Calculated properties

rhombohedral LuCuO₂ in #166 by MACE-MPA-0 (machine-learned potential) => incompressibility 130 GPa
cubic SnAgGe in #216 by HSE06 => formation energy per atom 0.27 eV atom⁻¹
tetragonal BaNi₂Pb₂O₇ in #139 by PBEsol (remark: not the ground state) => net magnetization 0.28 μB per atom
hexagonal W₄SiC₂P in #187 by r2SCAN => DOS within ~0.2 eV of EF 0.516 states/eV per atom